First-principles data

InSeS (P21/c), Hg substituting for In, 1 in 8 / PBEsol / ΔE_sub 1.68 eV
Y2RuFeSi2 (P-4m2), Ge substituting for Si, 1 in 8 / PBEsol / ΔE_sub 0.35 eV
trigonal SnPtS2Te2 (P3m1), Br_S defect (site 1 of 2), substitution level 1/8 / r2SCAN+rVV10 / ΔE_sub -0.06 eV
orthorhombic tantalum dioxyfluoride (Ima2), vanadium dopant on a tantalum site, substitution level 1/8 / SG4 / ΔE_sub 2.29 eV
tetragonal HfTi5Nb2N8 (I4/mmm), Mo_Ti defect (site 1 of 2), substitution level 1/10 / r²SCAN / ΔE_sub 3.12 eV
monoclinic MgZn2Te3 (Cc), I_Te defect (site 3 of 3), substitution level 1/18 / PET-OMAD-S (machine-learned potential) / ΔE_sub 0.09 eV
trigonal Zr4S2Se5Te (P3m1), O_S defect (site 1 of 2), substitution level 1/6 / HSE06+D3(BJ) / ΔE_sub -1.80 eV
low-pressure magnesium boron nitride, Ru_Mg defect (4-fold site), substitution level 1/18 / r²SCAN (remark: doubtful: the run may have ended in a false, metastable or unconverged electronic or spin state) / ΔE_sub 5.43 eV
monoclinic PtPdTe2Se2 (Pc), I_Te defect (next to 1 Pd, 2 Pt and 1 Se), substitution level 1/8 / PBEsol (remark: doubtful) / ΔE_sub 0.48 eV
tetragonal AgGa2Se4 (P-42m), Mn_Ag defect, substitution level 1/4 / LDA (remark: doubtful: it includes the strain energy of another functional's geometry) / ΔE_sub -0.22 eV
hexagonal Mo2Ru3Co3 (P-6m2), Cr_Mo defect (site 2 of 2), substitution level 1/6 / HSE06 / ΔE_sub 1.78 eV
Mg4CuGa (I422), Ag substituting for Mg, 1 in 16 / TM (remark: doubtful: it includes the strain energy of another functional's geometry) / ΔE_sub 0.08 eV
monoclinic CaY2ZrP4 (P2/m), Ti_Y defect (site 2 of 2), substitution level 1/8 / HSE06 / ΔE_sub 0.95 eV
HfNbSn2S8 (P3m1), Br substituting for S (site 7 of 8), 1 in 24 / optB88-vdW (remark: doubtful: it includes the strain energy of another functional's geometry) / ΔE_sub -0.08 eV
hexagonal Cu3Sn (P6_3/mmc), Hf_Cu defect, substitution level 1/18 / HSE06 (remark: doubtful) / ΔE_sub 0.48 eV
tetragonal ordered Ca4As2.5P0.5 (I-4), Si_As defect (site 1 of 2), substitution level 1/10 / HSE06 / ΔE_sub 2.06 eV